Simulation summary

Within r2SCAN+rVV10, a surface Ru atom (bonded to 9 Ru, and to F of the adsorbate; level with the adsorbate-free surface's top heavy atom; one of 9 alike) beside reacted ClF3 (split into Cl (on Ru) and 3 × F (on Ru)) on clean (0001) surface of ruthenium (θ = 0.99 nm⁻²) (remark: other products may be lower) is found to have a Ru-Ru bond length (min) of 2.55 Å, a longest Ru–Ru bond of 2.76 Å and a Ru–F bond length to the adsorbate of 2.22 Å.